DFT results

| Crystal | Symmetry | System | Functional | Result |
|---|---|---|---|---|
| rock-salt PbTe | - | +1% biaxial strain parallel to (001) | LDA | strain energy 2.715 meV atom⁻¹; avg. in-plane stress (+ = tension) 1.325 GPa |
| MnFe2Ni3 | P2/m, #10 | +3% biaxial strain parallel to (001) | MACE-MPA-0 (machine-learned potential) | strain energy 20.52 meV atom⁻¹; avg. in-plane stress (+ = tension) 8.778 GPa |
| PtPb4 | P4/nbm, #125 | -0.75% biaxial strain parallel to (100) | SevenNet-0 (machine-learned potential) | strain energy 0.601 meV atom⁻¹; avg. in-plane stress (+ = tension) -0.454 GPa |
| Co3PtSi4 | R3, #146 | [0001], [1-100] shear strain component = +2.4% | MACE-MPA-0 (machine-learned potential) | strain energy 1.573 meV atom⁻¹; shear stress σs 1.802 GPa |
| 3R-WS2 | R3m | +3.6% shear strain between [1-100] and [0001] | PBE+D3(BJ) | strain energy 1.806 meV atom⁻¹; shear stress σs 0.972 GPa |
| ZrSnO4 | P-3m1 | +1.5% biaxial strain in the (0001) plane, other dimensions held | PBE+D3(BJ) | strain energy 7.097 meV atom⁻¹; avg. in-plane stress (+ = tension) 5.669 GPa |
| cubic BaTiO3 | Pm-3m | +2.4% biaxial strain in the (111) plane, other dimensions held | PET-OMat-S (machine-learned potential) | strain energy 17.74 meV atom⁻¹; avg. in-plane stress (+ = tension) 8.547 GPa |
| Ga3AlN4 | P3m1, #156 | [0001], [1-100] shear strain component = +3.6% | PBEsol | strain energy 4.265 meV atom⁻¹; shear stress σs 3.401 GPa |